crystal & system & method & remark & result \\
\hline
Si(111), with one H on each top Si atom & ordered monolayer of the alkene C8H7F9 (Si-H* + R-CH=CH2 → Si-CH2CH2R*, R = 1H,1H,2H,2H-perfluorohexyl), 2.23 molecules per nm², 2 per cell & BEEF-vdW on rev-vdW-DF2 geometries & this kind of calculation missed its lab check; such changes were mostly too negative & change in work function on coating (the step in the vacuum level, with no band bending) -0.16 eV \\
the gas-phase protolysis RuF5 + (CH3)2NNH2 → Ru(CH3N(CH3)NH)F4 + HF & - & ωB97M-V//ωB97X-D3(BJ) & this method missed its lab check on transition metals' reaction enthalpies; spin-contaminated; a ground state's spin is unsure & reaction enthalpy at 298 K -203.2 kJ/mol; Gibbs energy of reaction at 100 °C and 1 bar -194.3 kJ/mol; Gibbs energy of reaction at 200 °C and 1 bar -191.2 kJ/mol; Gibbs energy of reaction at 300 °C and 1 bar -188.2 kJ/mol; Gibbs energy of reaction at 400 °C and 1 bar -185.2 kJ/mol \\